Calculated properties

Cd4Hg2S3Se3 [P3m1] was studied in SevenNet-0 (machine-learned potential), where its elastic constant C44 equals 11.39 GPa, its Poisson's ratio (Hill average) equals 0.370, its longitudinal speed of sound in a polycrystal equals 3.324 km/s, its transverse speed of sound in a polycrystal equals 1.509 km/s and its elastic Debye temperature equals 166.0 K.
Within MACE-MPA-0 (machine-learned potential), Pd2Co5Mn [I4/mmm] is found to have an elastic constant C44 of 113.6 GPa, a Poisson's ratio (Hill average) of 0.280, a longitudinal speed of sound in a polycrystal of 5.441 km/s, a transverse speed of sound in a polycrystal of 3.007 km/s and an elastic Debye temperature of 430.3 K.
MnZrF6 [R-3] was studied in GGA-PBEsol, where its elastic constant C44 equals 36.79 GPa, its largest spin moment on one atom equals 4.362 μB, its Poisson's ratio (Hill average) equals 0.171, its longitudinal speed of sound in a polycrystal equals 4.224 km/s, its transverse speed of sound in a polycrystal equals 2.662 km/s and its elastic Debye temperature equals 337.6 K.
MgCd4Hg3Te8 [P3m1] was studied in PET-MAD-S 1.6+D3(BJ) (machine-learned potential), where its elastic constant C44 equals 10.71 GPa, its Poisson's ratio (Hill average) equals 0.353, its longitudinal speed of sound in a polycrystal equals 3.029 km/s, its transverse speed of sound in a polycrystal equals 1.444 km/s and its elastic Debye temperature equals 148.5 K.
Within PET-OMat-S (machine-learned potential), Sn2Cu2Ni [P-6m2] is found to have an elastic constant C44 of 39.91 GPa, a Poisson's ratio (Hill average) of 0.311, a longitudinal speed of sound in a polycrystal of 4.435 km/s, a transverse speed of sound in a polycrystal of 2.323 km/s and an elastic Debye temperature of 302.5 K.
α-Ga2O3 was studied in PET-OMAD-S (machine-learned potential), where its elastic constant C44 equals 78.06 GPa, its Poisson's ratio (Hill average) equals 0.309, its longitudinal speed of sound in a polycrystal equals 7.231 km/s, its transverse speed of sound in a polycrystal equals 3.802 km/s and its elastic Debye temperature equals 593.0 K. Experimentally, Ga2O3 (C2/m) has a Debye temperature of 738 K. Experimentally, Ga2O3 (β, C2/m) has a Poisson's ratio of 0.295 (single crystal).
InNiSn [F-43m] was studied in GGA-PBEsol, where its elastic constant C44 equals 40.54 GPa, its Drude plasma energy (mean over directions) equals 6.818 eV, its resistivity times mean free path, ρλ (mean over directions) equals 10.75 10⁻¹⁶ Ω m², its Poisson's ratio (Hill average) equals 0.299, its longitudinal speed of sound in a polycrystal equals 4.262 km/s and its transverse speed of sound in a polycrystal equals 2.283 km/s.
Within Stillinger-Weber (force field), Cd2Hg2ZnS5 [I-4m2] is found to have an elastic constant C44 of 24.34 GPa, a Poisson's ratio (Hill average) of 0.326, a longitudinal speed of sound in a polycrystal of 4.201 km/s, a transverse speed of sound in a polycrystal of 2.135 km/s and an elastic Debye temperature of 247.6 K.
Within GGA-PBEsol, Al4In2Sb3As3 [P3m1] is found to have an elastic constant C44 of 21.85 GPa, a Poisson's ratio (Hill average) of 0.300, a Vickers hardness (empirical estimate) of 3.807 GPa, a longitudinal speed of sound in a polycrystal of 4.354 km/s, a transverse speed of sound in a polycrystal of 2.327 km/s and an elastic Debye temperature of 256.2 K.
Within SevenNet-l3i5 (machine-learned potential), TiCdBr6 [R-3] is found to have an elastic constant C44 of 9.94 GPa, a Poisson's ratio (Hill average) of 0.281, a longitudinal speed of sound in a polycrystal of 2.606 km/s, a transverse speed of sound in a polycrystal of 1.438 km/s and an elastic Debye temperature of 153.3 K.
Zn3Au2IrZr3 [P-62m] was studied in MACE-MPA-0 (machine-learned potential), where its elastic constant C44 equals 48.40 GPa, its Poisson's ratio (Hill average) equals 0.350, its longitudinal speed of sound in a polycrystal equals 3.938 km/s, its transverse speed of sound in a polycrystal equals 1.893 km/s and its elastic Debye temperature equals 242.4 K.
VTiBr6 [P-31m] was studied in HSE06+D3(BJ), where its elastic constant C44 equals 5.63 GPa, its highest zone-centre vibration of the computed cell equals 329.1 cm⁻¹, its largest spin moment on one atom equals 2.425 μB and its Poisson's ratio (Hill average) equals 0.249.